Calculated properties

With PET-OMat-S (machine-learned potential), we obtain for a neutral Se vacancy in a sheet of Hf5S8Se2 (30-atom cell, from the pure elements) a defect formation enthalpy ΔH$_{f}$ of 2.99 eV. Calculations on monoclinic Sn$_{2}$SiSe$_{3}$S in Cm with DFT (r2SCAN) yield an atomic volume of 30.4 Å3/atom. With DFT (r2SCAN), we obtain for YPtAs in P63/mmc a near-Fermi-level density of states (DOS, window half-width ≈ 0.4 eV) of 0.248 states/eV per atom. With DFT (r2SCAN), we obtain for an orthorhombic HfCa$_{2}$O$_{4}$(100) slab in Pbam (film thickness 8.5 Å) a surface energy of 1.60 J m-2. With DFT (PBEsol), we obtain for tetragonal Pt$_{2}$ScY in P4/mmm a near-Fermi-level density of states (DOS, window half-width ≈ 0.4 eV) of 0.592 states/eV per atom. With DFT (PBEsol), we obtain for a neutral gallium antisite on the scandium site (17-fold site) in monoclinic Ga$_{5}$Cu$_{6}$Sc$_{3}$ in C2/m (pure-element reservoirs, 28-atom supercell) a defect formation enthalpy ΔH$_{f}$ of 2.34 eV. Calculations on a monoclinic Ta$_{2}$Cr$_{2}$C$_{3}$(001) slab in C2/m (film thickness 9.7 Å) with BEEF-vdW yield a magnetization M of 0.16 μB/atom. With DFT (PBEsol), we obtain for substitutional sodium on the calcium site in cubic AlCa$_{3}$O in Pm$\bar{3}$m (1-in-24 replacement) (remark: doubtful) a substitutional energy of 1.17 eV. With DFT (r2SCAN), we obtain for a tetragonal Ru$_{2}$CaAs$_{2}$(100) slab in I4/mmm (film thickness 8.3 Å) a theoretical bandgap of 0.00 eV. Calculations on the (010) surface of monoclinic silver(II,III) oxide (Ag$_{3}$O$_{4}$) in P2$_{1}$/c (film thickness 9.2 Å) with DFT (r2SCAN) yield an E$_{vac}$ − E$_{F}$ of 6.21 eV. Calculations on the (010) surface of Sr2IrAuIn4 in Amm2 (4.5 Å film) with DFT (r2SCAN) yield a surface energy of 0.89 J m-2. With DFT (LDA), we obtain for a hexagonal SnAuU(11$\bar{2}$0) slab in P6$_{3}$/mmc (film thickness 7.5 Å) a magnetization M of 0.94 μB/atom. With hybrid DFT (HSE06), we obtain for a neutral missing titanium atom in monoclinic TiLu$_{2}$O$_{5}$ in C2/c (calculated in a cell of 32 atoms) a theoretical maximum bandgap in the neighbourhood of the Fermi energy of 1.872 eV, a net spin magnetisation per cell of 4 μ_B and a maximum site-projected spin moment of 0.733 μ_B. Calculations on substitutional nitrogen on the carbon site (next to 4 Si) in orthorhombic GeSi$_{2}$C$_{2}$Sn in Pmm2 (1-in-8 replacement) with DFT (LDA) yield a near-Fermi-level density of states (DOS, window half-width ≈ 0.4 eV) of 0.195 states/eV per atom. With hybrid DFT (HSE06), we obtain for a monoclinic AlGa$_{5}$N$_{3}$Sb$_{3}$(010) slab in Cm (film thickness 16.7 Å) a theoretical E$_{g}$^dir of 1.611 eV. Calculations on a neutral missing carbon atom (site 2 of 4) in triclinic MoSi$_{3}$C$_{4}$ in P1 (calculated in a cell of 32 atoms) with AM05 (remark: doubtful: the cells may differ in a second way, such as a distortion that only some of them made, so their differences needn't come from the stated change) yield a near-Fermi-level density of states (DOS, window half-width ≈ 0.4 eV) of 0.291 states/eV per atom. Calculations on CeCo2P2 in I4/mmm with DFT (PBEsol) yield a near-Fermi-level density of states (DOS, window half-width ≈ 0.4 eV) of 1.290 states/eV per atom, a spin polarization near the Fermi level of -9.44 % and a maximum site-projected spin moment of 0.657 μ_B. Calculations on substitutional iron on the copper site in stannite copper zinc germanium selenide in I$\bar{4}$2m (1-in-8 replacement) with DFT (PBEsol) yield a substitutional energy of 0.79 eV. With DFT (r2SCAN), we obtain for monoclinic PtCo$_{2}$ in C2/m a near-Fermi-level density of states (DOS, window half-width ≈ 0.2 eV) of 0.820 states/eV per atom, a spin polarization near the Fermi level of -69.55 % and a maximum site-projected spin moment of 2.126 μ_B. Calculations on orthorhombic Zn$_{3}$CdSTe$_{3}$ in Amm2 with DFT (PBEsol) yield an aggregate shear-wave velocity V$_{S}$ of 1.996 km s⁻¹ and a θ$_{D}$ from the mean sound velocity of 221.6 K. Calculations on a tetragonal ZnCaBa(110) slab in P4/nmm (film thickness 10.9 Å) with hybrid DFT (HSE06) (remark: doubtful: it includes the strain energy of another functional's geometry) yield a surface energy of 0.41 J m-2. Calculations on orthorhombic SnCdPAs in I2$_{1}$2$_{1}$2$_{1}$ with DFT (r2SCAN) yield a unit-cell edge length a of 5.998 Å, a length of lattice vector b of 6.061 Å and a lattice constant c of 11.82 Å. Calculations on a (110) thin film of Pd$_{2}$ZrMg (~9 Å thick, outermost Mg replaced by Zn) with MS1 yield an E$_{vac}$ − E$_{F}$ of 4.08 eV. Calculations on the (010) surface of Y2IrSi2 in C2/m (6.3 Å film) with HISS yield an E$_{vac}$ − E$_{F}$ of 3.83 eV.